Computed values

formula; symmetry; case; functional; remark; result
Na2SrCoO4; I-4; (100) surface, 11.4 Å film; HISS; -; ionization energy 7.1 eV
Mn2MgCl6; C2/m, no. 12; two-dimensional crystal, 1 layer; r2SCAN meta-GGA; not the ground state; ionization energy 6.9 eV
Ta2MoN3; Pmc21; -; r2SCAN meta-GGA; -; volume 11 Å³ per atom
InZn2AgTe4; I-42m, no. 121; zinc-site copper (Cu_Zn), 1 in 8; HSE06 hybrid DFT; -; "computed widest gap near the Fermi level 1.385 eV; computed gap between filled and empty levels 0.000 eV"
Zn3SSeTe; Pm, no. 6; neutral vacancy on the selenium sublattice (V_Se) (site 1 of 2), 24-atom cell, from the pure elements; r2SCAN meta-GGA; -; formation energy 3.7 eV
(110) AlCuCoIr surface; F-43m, no. 216; 4.1 Å film; r2SCAN meta-GGA; -; "density of states within about 0.2 eV of the Fermi level 0.605 states/eV per atom; spin polarisation near the Fermi level -29.15 %; largest spin moment on one atom 1.954 μB"
(100) Zn2LaMg2 surface; I4/mmm, no. 139; 4.3 Å film; DFT (PBEsol); -; density of states within about 0.2 eV of the Fermi level 1.032 states/eV per atom
Li6S2Se; I4/mmm; (101) surface, 15.8 Å film; MGGAC; -; ionization energy 5.6 eV